pristine Ir(111), Ni atom (in C3NiO3; bonded to 3 C, and to 3 Ir of the surface) of the adsorbed product of the step Ni(CO)4 → Ni(CO)3* + CO*, adsorption density 0.98 nm⁻² by r²SCAN+rVV10 (remark: the product may have lower forms) → smallest bonded Ni–C distance 1.76 Å, longest Ni–C bond length 2.01 Å, min. Ni-Ir bond length (to surface) 2.48 Å, d_max(Ni–Ir_surf) 2.56 Å, vertical distance above the highest heavy atom of the adsorbate-free surface 2.1 Å